Simulation summary

* CaTa₂N₃ in P6₃/mcm, No. 193, (0001) face: r2SCAN workfunction 2.69 eV
* Ta₂Ge in I4/mcm, No. 140, (211) face: r2SCAN workfunction 4.36 eV